First-principles data

[one-shot HSE06 on r²SCAN+rVV10 orbitals and geometries] slab model of the monoclinic HfO2 (001) surface (P21/c, free-standing, 6 cation layers), p(2×1), clean surfaces, 1 Y on Hf sites plus 1 H interstitial per 53 Å², dopants one cation layer below the surface (remark: the same calculation in r2SCAN+rVV10 missed its lab check; includes a move of the H to the surface): energy of segregation from the film centre (negative if exothermic) = -1.215 eV per Y